Crystal, Case, Functional, Remark, ⁶⁹Ga quadrupolar coupling constant C_Q [MHz], Asymmetry of the EFG tensor, Voronoi atomic spin population ρ [electrons], s-orbital spin population in the atom's PAW sphere [electrons], p-orbital spin population in the atom's PAW sphere [electrons], Integrated d spin density inside the atomic PAW sphere [electrons]
alpha-gallium mononitride, "complex formed by a F atom occupying a N lattice site and a P atom occupying a N lattice site (F_N–P_N), charge +1, spin 1/2, about C1 symmetry, nucleus: Ga with 3 N at 1.94 Å and 1 P at 2.25 Å, 3.6 Å from the atom with the most spin", HSE06 hybrid DFT, this charge is never the stable one, 5.23, 0.36, 0.009, 0.002, 0.003, 0.001